DFT results

vdW-DF-C09 predicts that chalcopyrite silver gallium selenide has an E_form of -0.39 eV/atom. When AgGaSe2 (I-42d) is measured, the formation enthalpy is -239.4 kJ/mol (298 K, EMF).

SCAN gives V_{Pd}^{0} in NiPd in No. 187 (36 atoms per supercell) a DOS within ~0.4 eV of EF of 0.689 states/eV per atom, a spin polarization around the Fermi energy of -55.14 %, a M_tot per cell of 22.95 μ_B and a largest atomic spin magnetic moment of 1.122 μ_B.

MACE-MPA-0 (machine-learned potential) gives InNa5Se2S2 in No. 4 an E_form of -1.02 eV/atom.

r2SCAN gives In_{Cd} in HgCd2F6 in No. 164 (sublattice concentration 1/8) a substitution energy E_sub of -0.85 eV.

PBE gives the (11-20) facet of NbTiN2 in No. 187 (7.4 Å thick film) a DOS within ~0.2 eV of EF of 0.755 states/eV per atom.

PBE gives the (100) facet of ordered InAs0.2Sb0.8 in No. 119 (9.3 Å thick film) an ionization potential of 4.60 eV.

SevenNet-l3i5 (machine-learned potential) predicts that the (11-20) surface of In3PAsSb in P3m1 (8.7 Å film) has a surface energy σ of 0.35 J/m².

PBE gives the (10-10) facet of zirconium nitride in No. 194 (11.0 Å thick film) a work function of 3.42 eV. When ZrN (Fm-3m) is measured, the work function is 3.9 eV.

LDA predicts that the (101) facet of Al5Cu4Fe in No. 123 (5.7 Å thick film) (remark: doubtful) has a DOS within ~0.2 eV of EF of 0.559 states/eV per atom.

PBE predicts that the (100) facet of marcasite-type ruthenium diarsenide in No. 58 (8.2 Å thick film) has a work function of 4.78 eV.

PBE gives the (11-20) surface of hcp Re in P63/mmc (6.9 Å film) a work function of 4.64 eV. As measured, the (11-20) surface of Re (P63/mmc) has a work function of 5.08 eV (single crystal, (11-20) face, clean surface, field emission).

PBE gives the (10-11) facet of CoRh in No. 166 (9.0 Å thick film) (remark: doubtful: it includes the strain energy of another functional's geometry) a surface energy σ of 2.35 J/m².